Computed values

A Zn atom (bonded to 4 O; 3.70 Å from the defect) at an O vacancy (charge 0; the missing O was bonded to 2 In, 1 Ga and 1 Zn; nearest metals Ga at 1.6 Å, In at 1.9 Å, Zn at 2.3 Å, In at 2.7 Å and Ga at 3.0 Å) in a-In–Ga–Zn–O with cation ratio In:Ga:Zn = 1:1:2 was studied in DFT-r2SCAN (remark: such values missed their lab check; a learned potential made the glass; includes a lasting rearrangement of the glass), where its ⁶⁷Zn quadrupole coupling C_Q (eQV_zz/h) equals -15.3 MHz and its asymmetry parameter η of the electric field gradient tensor equals 0.42.